compound & system & method & remark & molecular adsorption energy (negative if bound) [eV] \\
\hline
SiOCH, modeled as methylated amorphous SiO$_2$ with 2.8 Si-CH$_3$ and 1.4 OH per nm² & RuO4 adsorbed on a full inhibitor layer of butyltrihydroxysilane (bound by Si(nBu)(OH)3 → SiC4H11O3* + H*; 2.8 per nm²), less one molecule per cell,, 1.45 nm² surface unit cell & r2SCAN+rVV10 & not checked against measurements; one patch of a glass that a learned potential made; the slab may have a lower form & -0.83 \\
amorphous Si3N4 with 4.3 NH2 and 4.3 NH per nm² & MoCl5 adsorbed on a full inhibitor layer of trichloro(propyl)silane (bound by Si(nPr)Cl3 + H* → SiC3H7Cl2* + HCl; 2.6 per nm²), less one molecule per cell,, 1.16 nm² cell & rev-vdW-DF2//r2SCAN+rVV10 & not checked against measurements; one patch of a glass that a learned potential made; the slab has a lower form & -0.54 \\
bare W(110) & (cyclopentadienyl)trimethoxohafnium adsorbed on a full inhibitor layer of acetic acid (bound by AcOH → C2H3O2* + ½ H2; 7.4 per nm²), 1.48 nm² cell & r2SCAN+rVV10 & not checked against measurements & -0.58 \\
amorphous Al$_2$O$_3$ film surface with an areal OH density of 7.2/nm² & trimethylaluminium adsorbed, 1.11 nm² surface unit cell & ωB97M-V//r2SCAN+rVV10 & not checked against measurements; includes a surface proton's move; one patch of a glass that a learned potential made; the slab has a lower form & -1.89 \\
bare Cu(111) surface & bis(ethylcyclopentadienyl)ruthenium adsorbed on a full inhibitor layer of CF3COOH (bound by CF3COOH → C2O2F3* + ½ H2; 6.1 per nm²), 1.48 nm² surface unit cell & r2SCAN+rVV10 & not checked against measurements; the adsorbed precursor is ionized, so this holds only at about one per cell & -0.92 \\
bare TiN(100) & (2,4-dimethylpentadienyl)(ethylcyclopentadienyl)ruthenium adsorbed on a full inhibitor layer of bis(dimethylamino)dimethylsilane (bound by SiMe2(NMe2)2 → SiC4H12N* + C2H6N*; 1.1 per nm²), less one molecule per cell,, 1.78 nm² cell & optB88-vdW//r2SCAN+rVV10 & not checked against measurements; its electronic state is in doubt & -1.29 \\
bare Mo(110) surface & Mo(C6H6)2 adsorbed on a full inhibitor layer of acetylacetone (enol) (bound by Hacac → C5H7O2* + ½ H2; 3.3 per nm²), 1.54 nm² surface unit cell & rev-vdW-DF2//r2SCAN+rVV10 & not checked against measurements; a structure isn't fully relaxed & -0.47 \\
amorphous HfO$_2$ film surface with an areal OH density of 6.7/nm² & bis(ethylcyclopentadienyl)ruthenium adsorbed on a full inhibitor layer of acetylacetone (enol) (bound by Hacac + OH* → C5H7O2* + H2O; 3.3 per nm²), 1.19 nm² surface unit cell & r2SCAN+rVV10 & not checked against measurements; crowded by its periodic images; one patch of a glass that a learned potential made & -0.82 \\
bare Ru(0001) surface & tricarbonyl(trimethylenemethane)ruthenium adsorbed on a full inhibitor layer of butylphosphonic acid (bound by BuPO3H2 → PC4H10O3* + ½ H2; 5.7 per nm²), less one molecule per cell,, 1.57 nm² surface unit cell & rev-vdW-DF2//r2SCAN+rVV10 & not checked against measurements; the reference layer relaxed to a lower form & -0.36 \\
hydroxylated monoclinic ZrO2(-111), with 4.5 bridging OH per nm² & bis(ethylcyclopentadienyl)ruthenium adsorbed on a full inhibitor layer of butylphosphonic acid (bound by BuPO3H2 + OH* → PC4H10O3* + H2O; 4.5 per nm²), 1.33 nm² cell & rev-vdW-DF2//r2SCAN+rVV10 & not checked against measurements; the reference layer relaxed to a lower form & -0.71 \\
bare TiSi$_2$(001) in the C54 phase & tricarbonyl(trimethylenemethane)ruthenium adsorbed on a full inhibitor layer of (dimethylamino)trimethylsilane (bound by SiMe3(NMe2) → SiC3H9* + C2H6N*; 1.3 per nm²), 1.57 nm² surface unit cell & r2SCAN+rVV10 & not checked against measurements; the slab has a lower form & -0.66 \\